formula & case & functional & remark & energy of the final state relative to the neutral dangling bond alone, H2 in the gas and an electron at the conduction edge of Si0.75Ge0.25 [eV] \\
\hline
unsaturated Si bond (backing atoms Ge, Ge, O) in the vicinity of the boundary between HfO₂/SiO₂ and Si₀.₇₅Ge₀.₂₅(001) constrained to the Si in-plane lattice parameter & 0.4 Å into the Si0.75Ge0.25 from interface 4, the lower (001) face of Si0.75Ge0.25 against SiO2, total charge -1, reaction: Si-H + H in a bond of the channel → bare Si + H2 & HISS & one path at one site in one model; the bonds that change differ from those named; the products have a lower arrangement; the same calculation in HSE06 missed its lab check & -0.07 \\